Simulation summary

- an O vacancy holding two H in amorphous InGaZnO4 of low density (4.75 g/cm³), mean over sites: DD-PBE0 (remark: a learned potential made the glass; not checked against measurements) energy of reaction per H for incorporation of H from H₂ gas into the vacancy, q = 0 before and 0 after filling, EF at CBM (negative = exothermic) 0.07 eV, energy of reaction per H for incorporation of H from H₂ gas into the vacancy, q = +2 before and 0 after filling, EF at CBM (negative = exothermic) -0.96 eV